crystal, space group, method, result
BeAl2B28, P1, DFT-r2SCAN, occupation n_3p per Al atom 1.3; occupied Al 3p band centre relative to the VBM -7.87 eV; occupation n_2p per B atom 2.4; occupied B 2p band centre relative to the VBM -5.07 eV
C12H8CdN2O3S2, P-1, r2SCAN+rVV10, occupation n_2p per N atom 3.6; occupied N 2p band centre relative to the VBM -4.52 eV; occupation n_1s per H atom 0.7; occupied H 1s band centre relative to the VBM -6.08 eV; occupation n_4d per Cd atom 10; occupied Cd 4d band centre relative to the VBM -6.81 eV
CoTeSe, P213, DFT-r2SCAN, occupation n_4p per Se atom 4.5; normalized first moment of the occupied Se 4p projected density of states about EF -4.34 eV
C20H28CuN10O8, P-1, r2SCAN+rVV10, occupation n_2p per N atom 3.0; occupied N 2p band centre relative to the VBM -5.70 eV; occupation n_1s per H atom 0.7; occupied H 1s band centre relative to the VBM -6.32 eV
Ba3CaTe4, Cmmm, r2SCAN+rVV10, occupation n_5p per Ba atom 6.0; occupied Ba 5p band centre relative to the VBM -12.57 eV; occupation n_5s per Te atom 1.9; occupied Te 5s band centre relative to the VBM -9.46 eV; occupation n_5p per Te atom 5.4; occupied Te 5p band centre relative to the VBM -1.12 eV
La9Sn3C2, P-3m1, DFT-r2SCAN, occupation n_5p per Sn atom 3.0; normalized first moment of the occupied Sn 5p projected density of states about EF -1.88 eV; occupation n_2p per C atom 2.9; normalized first moment of the occupied C 2p projected density of states about EF -2.33 eV
GdAsS, Pnma, DFT-r2SCAN, occupation n_3p per S atom 4.7; normalized first moment of the occupied S 3p projected density of states about EF -3.24 eV
Ac2AlRhO6, Fm-3m, DFT-r2SCAN, occupation n_3p per Al atom 0.6; occupied Al 3p band centre relative to the VBM -5.52 eV; occupation n_4d per Rh atom 7.2; occupied Rh 4d band centre relative to the VBM -2.65 eV; occupation n_6d per Ac atom 1.0; occupied Ac 6d band centre relative to the VBM -4.05 eV
Pd5Au2Al, I4/mmm, DFT-r2SCAN, occupation n_4d per Pd atom 9.4; normalized first moment of the occupied Pd 4d projected density of states about EF -2.53 eV; occupation n_5d per Au atom 9.7; normalized first moment of the occupied Au 5d projected density of states about EF -4.08 eV; occupation n_3p per Al atom 1.9; normalized first moment of the occupied Al 3p projected density of states about EF -3.85 eV
KPdPaSe3, Cmcm, r2SCAN+rVV10, occupation n_3p per K atom 6.0; occupied K 3p band centre relative to the VBM -14.22 eV; occupation n_4d per Pd atom 9.2; occupied Pd 4d band centre relative to the VBM -2.44 eV; occupation n_6d per Pa atom 2.8; occupation n_5f per Pa atom 1.7
BaPd4B, P6/mmm, DFT-r2SCAN, occupation n_5p per Ba atom 5.9; normalized first moment of the occupied Ba 5p projected density of states about EF -13.21 eV; occupation n_4d per Pd atom 9.3; normalized first moment of the occupied Pd 4d projected density of states about EF -2.82 eV; occupation n_2p per B atom 2.4; normalized first moment of the occupied B 2p projected density of states about EF -4.25 eV
RbCuMnSe2, I-4m2, DFT-r2SCAN, occupation n_4p per Se atom 5.1; occupied Se 4p band centre relative to the VBM -3.07 eV